With PBEsol, we obtain for rhombohedral Mg2TiSiO6 in R3 an a-axis length of 4.959 Å and a unit-cell edge length c of 13.09 Å.
Calculations on the (010) surface of TiPtGe2 in Pmc21 (12.9 Å film) with PBE yield a near-Fermi-level density of states (DOS, window half-width ≈ 0.2 eV) of 0.765 states/eV per atom.